Simulation summary

r²SCAN run on Ba4ThO6 (R-3c, No. 167) finished: shear modulus = 27 GPa, elastic modulus (E) = 71 GPa
r²SCAN+D4 run on Bi3SbTe6 (P2_1/m, No. 11) finished: shear modulus = 8 GPa, elastic modulus (E) = 22 GPa
r²SCAN+D4 run on PrIrI (P-3m1, No. 164) finished: shear modulus = 16 GPa, elastic modulus (E) = 42 GPa
r²SCAN run on UHfN2 (I4_1/amd, No. 141) finished: shear modulus = 120 GPa, elastic modulus (E) = 306 GPa
r²SCAN run on La2Pd4GaGe3 (P-4m2, No. 115) finished: shear modulus = 35 GPa, elastic modulus (E) = 95 GPa
r²SCAN+rVV10 run on Tl2Pb2Se3 (C2/m, No. 12) finished: shear modulus = 14 GPa, elastic modulus (E) = 36 GPa
r²SCAN+rVV10 run on AgGaTeSe (Cc, No. 9) finished: shear modulus = 17 GPa, elastic modulus (E) = 46 GPa
r²SCAN run on Ca2PN3 (Cmce, No. 64) finished: shear modulus = 77 GPa, elastic modulus (E) = 192 GPa
r²SCAN run on Co2Pd4As3 (Amm2, No. 38) finished: shear modulus = 49 GPa, elastic modulus (E) = 134 GPa
r²SCAN run on KTiTaO5 (Pnma, No. 62) finished: shear modulus = 41 GPa, elastic modulus (E) = 105 GPa
r²SCAN run on MgCu6Al6 (Immm, No. 71) finished: shear modulus = 60 GPa, elastic modulus (E) = 155 GPa
r²SCAN+rVV10 run on CaPtGa3 (I4mm) finished: shear modulus = 30 GPa, elastic modulus (E) = 80 GPa